First-principles data

DFT-r2SCAN run on GaPmTeO₆ (space group P3̄1c, No. 163) finished: electron effective mass = 0.50 electron masses